Task: estimate the SG4 result for Ag₆SiGeTe₈ [Pm, No. 6] (remark: doubtful: it includes the strain energy of another functional's geometry).
Answer: mixing enthalpy with respect to Pmn21 Ag₃SiTe₄ and Pmn21 Ag₃GeTe₄ 0.197 meV per atom